bare InP(110), surface P atom (bonded to 3 In, and to Mo of the adsorbate; 0.3 Å below the adsorbate-free surface's top heavy atom) beside intact adsorbed MoF6, coverage 0.68 per nm² | HSE06 ΔSCF on r2SCAN+rVV10 geometries (remark: its lab check passed, but had no case like this) | core-level P 2p3/2 binding energy (from the vacuum level of the adsorbate-free surface, calibrated to one measured line) 133.80 eV | core-level P 2p3/2 binding-energy shift (relative to the substrate's own line) 0.46 eV